Computed values

CdSnSe2 (P4/mmm) / RPA@r2SCAN / formation energy per atom -0.50 eV/atom
In4AlAs5 (I-4) / mBEEF / formation energy per atom -0.40 eV/atom
Ca2BiI (R-3m) / RPA@r2SCAN / formation energy per atom -1.35 eV/atom
IrPdMg2 (Fm-3m) / vdW-DF2 / formation energy per atom -0.67 eV/atom